DFT results

According to PBEsol, Ga2AlB2P5 (R3m, #160) (-1% uniaxial strain along [0001]) has a volume of 16.5 Å³ per atom.

According to revTPSS, HgPbSTe (R3m, #160) has a volume of 35.0 Å³ per atom.

At the PBEsol level, Ba2Cu2PAs (P-6m2, #187) (+3% biaxial strain in the (10-10) plane) shows a volume of 24.3 Å³ per atom.

According to PBEsol, Sc2Ti6AsP3 (Amm2) has a volume of 15.4 Å³ per atom.